{"formula": "rutile SnO2", "sg": "P42/mnm", "case": "Mn on Sn's site, charge 0, spin 3/2, about D2h symmetry, nucleus: Sn with 6 O at 2.05 to 2.08 Å, 3.15 Å from the atom with the most spin, mean of 2 alike", "xc": "PBEsol on HSE06 geometries", "remark": "the isotropic part lacks core polarization", "isotropic ¹¹⁹Sn hyperfine coupling a [MHz]": -135, "axial ¹¹⁹Sn hyperfine coupling b (A∥ = a + 2b) [MHz]": -3.58}
{"formula": "gallium(III) nitride", "case": "complex of a substitutional Sn impurity at the Ga site and a substitutional Cd impurity at the Ga site (Sn(Ga)–Cd(Ga)), charge +1, spin 1/2, about Cs symmetry, nucleus: Sn with 4 N at 2.02 to 2.05 Å, part of the defect, 5.2 Å from the atom with the most spin", "xc": "PBEsol on HSE06 geometries", "remark": "the isotropic part lacks core polarization", "isotropic ¹¹⁹Sn hyperfine coupling a [MHz]": 21.9, "axial ¹¹⁹Sn hyperfine coupling b (A∥ = a + 2b) [MHz]": -3.58}
{"formula": "bixbyite indium sesquioxide", "case": "complex of a substitutional Sn impurity at the In site and a substitutional C impurity at the O site (Sn(In)–C(O)), charge 0, spin 1/2, on the In site with 6 O at a mean 2.18 Å, about C1 symmetry, nucleus: Sn with 5 O at 2.09 to 2.16 Å and 1 C at 2.12 Å, part of the defect, 2.12 Å from the atom with the most spin", "xc": "hybrid DFT (HSE06)", "remark": "the isotropic part lacks core polarization", "isotropic ¹¹⁹Sn hyperfine coupling a [MHz]": 532, "axial ¹¹⁹Sn hyperfine coupling b (A∥ = a + 2b) [MHz]": 7.80}
{"formula": "α-quartz silicon dioxide", "sg": "P3221, no. 154", "case": "complex of a Cu interstitial defect and a substitutional Sn impurity at the Si site (Cu(i)–Sn(Si)), charge 0, spin 1/2, about C1 symmetry, nucleus: Sn with 4 O at 1.96 to 2.11 Å, part of the defect and with the most spin", "xc": "r2SCAN on HSE06 geometries", "remark": "this charge is never the stable one; the isotropic part lacks core polarization", "isotropic ¹¹⁹Sn hyperfine coupling a [MHz]": -15831, "axial ¹¹⁹Sn hyperfine coupling b (A∥ = a + 2b) [MHz]": -197}